First-principles data

Q: What does r²SCAN give for Pd₁₂CrV₃ (P4/mmm)?
A: The mean Bader basin volume (V) is 10.1 Å³, the mean Bader basin volume (Cr) is 10.9 Å³ and the mean Bader basin volume (Pd) is 16.1 Å³.

Q: What does r2SCAN+U give for Sn₂MnSr₂O₈ (C2/m)?
A: The hole mass (along a) is 1.8 m_e and the hole mass (along b) is 3.8 m_e.